## cubic AuIn2 [Fm-3m], +1.6% strain along the [111] axis, no transverse cell relaxation
AM05 results
lowest ω_opt(Γ) (< 0 if imaginary): 113.3 cm⁻¹